{"compound": "La₂Pt₆GaSi", "space_group": "Pmmn, No. 59", "method": "r2SCAN meta-GGA", "shortest Pt–Si distance [Å]": 2.39, "shortest Pt–Ga distance [Å]": 2.50, "shortest La–Pt distance [Å]": 3.10}
{"compound": "C₈H₉N₃S", "space_group": "P2₁, No. 4", "method": "HSE06 hybrid DFT", "calculated bandgap energy [eV]": 4.43}
{"compound": "EuCuGa₂", "space_group": "Cmcm, No. 63", "method": "r2SCAN meta-GGA", "average QTAIM atomic volume of Eu [Å3]": 20.8, "average QTAIM atomic volume of Cu [Å3]": 16.3, "average QTAIM atomic volume of Ga [Å3]": 20.7}
{"compound": "V₃W₆Mo", "space_group": "P1̄, No. 2", "method": "r2SCAN meta-GGA", "DOS at the Fermi level [per eV per atom]": 0.45}
{"compound": "ordered K₀.₅Na₀.₅NpBr₄", "space_group": "P1̄, No. 2", "method": "r2SCAN+rVV10", "heat of formation [eV per atom]": -1.86}
{"compound": "Li10N3At", "space_group": "P-6m2", "method": "HSE06 hybrid DFT", "calculated bandgap energy [eV]": 2.38}
{"compound": "Y₂Rh₄GaGe₃", "space_group": "P4̄m2, No. 115", "method": "r2SCAN meta-GGA", "C11 [GPa]": 188, "C12 [GPa]": 127, "C13 [GPa]": 134, "C33 [GPa]": 195, "C44 [GPa]": 41.6, "C66 [GPa]": 48.6}
{"compound": "La₅Nb₂O₁₂", "space_group": "C2/m, No. 12", "method": "r2SCAN meta-GGA", "average QTAIM atomic volume of La [Å3]": 19.0, "average QTAIM atomic volume of Nb [Å3]": 9.7, "average QTAIM atomic volume of O [Å3]": 15.2}